Compound; Symmetry; System; Functional; E_vac − EF [eV]
SrAlGe (strontium aluminum germanide); P-6m2; (11-20)-oriented surface, t_film = 12.9 Å; DFT-PBEsol; 3.8